Calculations on an O vacancy (charge 0; 1.8 Å into the monoclinic HfO2 from the interface; nearest its centre are Hf at 1.9 Å, Hf at 2.1 Å and Hf at 2.2 Å) in a stack of monoclinic HfO2(001)/amorphous SiO2 stack with PBEsol on HSE06 geometries (remark: atoms' shifts narrowly missed their lab check; one small model of the interface) yield a defect-induced initial-state Hf 4f core-level shift for one atom 1.9 Å from the defect center of 0.07 eV, a defect-induced initial-state Hf 4f core-level shift for one atom 2.1 Å from the defect center of -0.01 eV, a defect-induced initial-state Hf 4f core-level shift for one atom 2.2 Å from the defect center of -0.24 eV, an initial-state contribution to the defect-induced O 1s binding-energy shift ΔEB of an individual atom 2.5 Å from the defect center (algebraically lower of 2 distinct shifts at that distance) of 0.17 eV, a change in O 1s binding energy on introducing the defect (initial-state model, single atom, higher in value of 2 kinds of site 2.5 Å from the defect centre) of 0.30 eV and an initial-state contribution to the defect-induced O 1s binding-energy shift ΔEB of an individual atom 2.8 Å from the defect center (algebraically lower of 2 distinct shifts at that distance) of 0.02 eV. Calculations on F on O's site (2.0 Å into the orthorhombic Hf0.5Zr0.5O2 from the electrode's outer plane that the polarization points towards; nearest its centre are F at 0.0 Å, Hf at 2.1 Å and Hf at 2.2 Å) in a stack of TiN(111)–orthorhombic Hf0.5Zr0.5O2–TiN(111) sandwich structure with its oxygen content raised by 5.6 atoms/nm² with PBEsol on r2SCAN geometries (remark: atoms' shifts narrowly missed their lab check; one small model of the interface; the oxide has a head-to-head domain wall) yield a defect-induced initial-state Hf 4f core-level shift for one atom 2.1 Å from the defect center of -0.13 eV, a defect-induced initial-state Hf 4f core-level shift for one atom 2.2 Å from the defect center of -0.36 eV, a defect-induced initial-state Ti 2p core-level shift for one atom 2.2 Å from the defect center of -0.15 eV, a defect-induced initial-state O 1s core-level shift for one atom 2.3 Å from the defect center of -0.38 eV, a defect-induced initial-state O 1s core-level shift for one atom 2.5 Å from the defect center of -0.09 eV and a defect-induced O 1s core-level binding energy shift (initial-state approximation, mean of 2 atoms at 2.6 Å from the defect centre, lower-valued of 2 groups there) of -0.14 eV. Calculations on an O vacancy with added NH (charge +2; 1.3 Å into the amorphous In2O3 from the interface; nearest its centre are H at 0.5 Å, N at 0.5 Å and O at 1.6 Å) in a stack of a-HfO2/a-In2O3 stack with PBEsol on HSE06 geometries (remark: atoms' shifts narrowly missed their lab check; one small model of the interface; includes a wider rearrangement of the stack) yield a defect-induced initial-state Hf 4f core-level shift for one atom 3.4 Å from the defect center of 0.18 eV, a defect-induced initial-state O 1s core-level shift for one atom 3.4 Å from the defect center of 0.31 eV, a defect-induced initial-state O 1s core-level shift for one atom 3.5 Å from the defect center of -0.18 eV, a defect-induced initial-state In 3d core-level shift for one atom 3.6 Å from the defect center of 0.22 eV and a defect-induced initial-state O 1s core-level shift for one atom 3.7 Å from the defect center of 0.43 eV. With PBEsol on HSE06+D3(BJ) geometries, we obtain for an O dangling bond (backed by one Hf) with F in place of the O (charge 0; 1.3 Å into the amorphous HfO2 from the interface; nearest its centre are F at 0.0 Å, Hf at 1.9 Å and O at 2.8 Å) in a stack of a-HfO2/ML-WSe2 (remark: atoms' shifts narrowly missed their lab check; one small model of the interface) a defect-induced initial-state Hf 4f core-level shift for one atom 1.9 Å from the defect center of 0.27 eV, a defect-induced initial-state O 1s core-level shift for one atom 2.8 Å from the defect center of 0.07 eV, a defect-induced initial-state O 1s core-level shift for one atom 2.9 Å from the defect center of -0.02 eV, an initial-state contribution to the defect-induced O 1s binding-energy shift ΔEB of an individual atom 3.0 Å from the defect center (algebraically lower of 2 distinct shifts at that distance) of -0.17 eV, a change in O 1s binding energy on introducing the defect (initial-state model, single atom, higher in value of 2 kinds of site 3.0 Å from the defect centre) of 0.01 eV and a defect-induced initial-state Se 3d core-level shift for one atom 3.2 Å from the defect center of 0.01 eV. Calculations on Al on N's site (0.7 Å outside the electrode's outer plane; nearest its centre are Al at 0.0 Å, O at 1.7 Å and O at 1.8 Å) in a stack of amorphous HfO2 between TiN(001) electrodes with 5.2 more O per nm² with PBEsol on r2SCAN geometries (remark: atoms' shifts narrowly missed their lab check; one small model of the interface; the stack has a lower, rebuilt form; includes a wider rearrangement of the stack; atoms move off their sites) yield a defect-induced initial-state Hf 4f core-level shift for one atom 3.5 Å from the defect center of -0.02 eV, a defect-induced initial-state Ti 2p core-level shift for one atom 3.5 Å from the defect center of -0.23 eV, an initial-state contribution to the defect-induced Ti 2p binding-energy shift ΔEB of an individual atom 3.6 Å from the defect center (algebraically lower of 2 distinct shifts at that distance) of -0.14 eV and a change in Ti 2p binding energy on introducing the defect (initial-state model, single atom, higher in value of 2 kinds of site 3.6 Å from the defect centre) of -0.05 eV. With PBEsol on HSE06 geometries, we obtain for interstitial H (charge -1; 0.1 Å into the amorphous HfO2 from the interface; nearest its centre are H at 0.0 Å, Hf at 1.9 Å and Hf at 1.9 Å) in a stack of amorphous HfO2 on amorphous Al2O3 (remark: atoms' shifts narrowly missed their lab check; one small model of the interface; includes a wider rearrangement of the stack) an initial-state contribution to the defect-induced Hf 4f binding-energy shift ΔEB of an individual atom 1.9 Å from the defect center (algebraically lower of 2 distinct shifts at that distance) of -0.53 eV, a change in Hf 4f binding energy on introducing the defect (initial-state model, single atom, higher in value of 2 kinds of site 1.9 Å from the defect centre) of -0.21 eV, a defect-induced initial-state O 1s core-level shift for one atom 2.3 Å from the defect center of -0.13 eV, an initial-state O 1s binding-energy shift caused by the defect (one atom 2.4 Å from the defect's centre, the 4th highest in value of 4 sorts there) of -0.50 eV, a defect-induced O 1s core-level binding energy shift (initial-state approximation, single atom at 2.4 Å from the defect centre, 3rd highest in value of 4 groups there) of -0.42 eV and an initial-state contribution to the defect-induced O 1s binding-energy shift ΔEB of an individual atom 2.4 Å from the defect center (algebraically 2nd highest of 4 distinct shifts at that distance) of -0.16 eV. Calculations on interstitial H (charge +1; 0.4 Å into the amorphous HfO2 from the interface; nearest its centre are H at 0.0 Å, O at 1.0 Å and O at 2.2 Å) in a stack of a-HfO2/a-InGaZnO4 stack with PBEsol on HSE06 geometries (remark: atoms' shifts narrowly missed their lab check; one small model of the interface; includes a wider rearrangement of the stack) yield a defect-induced initial-state Hf 4f core-level shift for one atom 3.4 Å from the defect center of 0.28 eV and a defect-induced initial-state O 1s core-level shift for one atom 3.5 Å from the defect center of 0.07 eV. With PBEsol on r2SCAN geometries, we obtain for interstitial O (1.5 Å into the monoclinic HfO2(010) from the electrode's outer plane; nearest its centre are O at 0.0 Å, Hf at 2.0 Å and W at 2.0 Å) in a stack of monoclinic HfO2(010) between W(110) electrodes with 5.6 more O per nm² (remark: atoms' shifts narrowly missed their lab check; one small model of the interface) a defect-induced initial-state Hf 4f core-level shift for one atom 2.0 Å from the defect center of -0.17 eV, a defect-induced initial-state W 4f core-level shift for one atom 2.0 Å from the defect center of 0.33 eV, a defect-induced initial-state W 4f core-level shift for one atom 2.1 Å from the defect center of 0.39 eV, a defect-induced initial-state O 1s core-level shift for one atom 2.4 Å from the defect center of -0.14 eV, an initial-state contribution to the defect-induced O 1s binding-energy shift ΔEB of an individual atom 2.6 Å from the defect center (algebraically lower of 2 distinct shifts at that distance) of -0.03 eV and a change in O 1s binding energy on introducing the defect (initial-state model, single atom, higher in value of 2 kinds of site 2.6 Å from the defect centre) of 0.17 eV.